First-principles data

1. pyrite-type GeO₂: r2SCAN+rVV10 net magnetic moment 0.00 μB per atom
2. Sc3Au4Ga7 [C2/m]: r²SCAN highest vibration at Γ, without the longitudinal shift 234 cm⁻¹, lowest optical vibration 40 cm⁻¹, frequency of Sc in step with its own copies 153.4 cm⁻¹
3. Zn4Se3S [P-43m]: HSE theoretical band gap 2.50 eV
4. CdFeO₄ [P2/c]: r²SCAN bulk modulus 125 GPa
5. FeCo₃ [Pm3̄m]: r2SCAN, at 300 K with vibrations volume at 300 K with vibrations by r2SCAN 11.19 Å³ per atom
6. La4O4Se2S [Amm2]: r²SCAN theoretical band gap 1.96 eV
7. CuCd2GaS4 [Cm], (001) surface: r²SCAN surface energy 0.38 J/m²
8. AgMg₂GaS₄ [Pmn2₁]: r²SCAN volume 22.2 Å³ per atom